DFT results

According to rVV10, monoclinic PtHfTe4 [P2/m, no. 10] (at 2 GPa) has a near-Fermi-level density of states (DOS, window half-width ≈ 0.2 eV) of 0.408 states/eV per atom.
At the rev-vdW-DF2 level, MgSnSeTe [P-6m2] shows a near-Fermi-level density of states (DOS, window half-width ≈ 0.2 eV) of 0.576 states/eV per atom.
According to LAK, Ti2Ru4RhAl3 [P4mm] (remark: doubtful: the k-mesh, or the interpolation on it, may be too coarse) has a near-Fermi-level density of states (DOS, window half-width ≈ 0.2 eV) of 0.432 states/eV per atom.
At the r2SCAN level, tetragonal RuTiSr2O6 [I4/m, no. 87] (+1% biaxial strain in the (100) plane) shows a near-Fermi-level density of states (DOS, window half-width ≈ 0.2 eV) of 0.604 states/eV per atom.